Computed values

* Mo3VN4 (P-6m2), +2.4% shear strain between [0001] and [1-100]: PBEsol+DMFT maximum PM-phase persistent d-shell moment 0.088 Bohr magnetons, maximum short-time (τ = 0) d-shell moment 1.673 Bohr magnetons, quasiparticle mass enhancement factor m*/mb 1.130
* KTlO2 (P-3m1): PBEsol formation energy per atom -1.07 eV atom⁻¹
* Zn2TeSe (Cm), +2.4% biaxial strain in the (001) plane: PBEsol (remark: without LO-TO splitting) maximum zone-center phonon frequency (no LO-TO splitting) 233 cm-1
* Ti6C (P-31m): HSE06 (remark: without LO-TO splitting) maximum zone-center phonon frequency (no LO-TO splitting) 612 cm-1
* In2ScN3 (P-3m1), -0.5% biaxial strain in the (0001) plane: r2SCAN elastic strain energy 0.972 meV/atom, mean biaxial stress (tension positive) -2.239 GPa
* K3FrF4 (Cmmm): HSE06 lowest zone-centre optic mode frequency (negative when imaginary) 53.46 cm-1
* Ga2CuPdHf (I-4m2): r2SCAN (remark: without LO-TO splitting) maximum zone-center phonon frequency (no LO-TO splitting) 294 cm-1
* BeTe (F-43m): CHGNet 0.3.0 (machine-learned potential) average volume per atom 22.5 A^3/atom
* Ag3CuMg4Ba4 (I4mm): r2SCAN mass per unit volume 4.541 g/cc, average nearest-neighbor distance ⟨dNN⟩ 3.032 Å, unit-cell edge length a 6.518 Å, lattice parameter c 17.79 Å, mean interatomic distance between copper and its 4 nearest neighbouring atoms 2.757 Å, mean interatomic distance between silver and its 4 nearest neighbouring atoms 2.882 Å
* IrNdSi3 (I4mm): PBEsol magnetic moment 0.65 μ_B/atom
* Au6PdCd (I4/mmm): LAK (remark: doubtful: it includes the strain energy of another functional's geometry) formation energy per atom -0.09 eV atom⁻¹
* In5N2AsSb2 (R3m): PBEsol lowest zone-centre optic mode frequency (negative when imaginary) 19.71 cm-1
* SnTiS4 (P3m1), -2% biaxial strain in the (0001) plane: rVV10 calculated VBM–CBM gap 0.34 eV
* Mg4SiGeO8 (F-43m): PBEsol calculated VBM–CBM gap 3.87 eV
* Ag2SrGeS4 (I222): optB86b-vdW hole eff. mass (directional harmonic avg.) 0.391 m_e
* ScAl3N4 (Pm), +1% biaxial strain in the (100) plane: vdW-DF2 average volume per atom 12.1 A^3/atom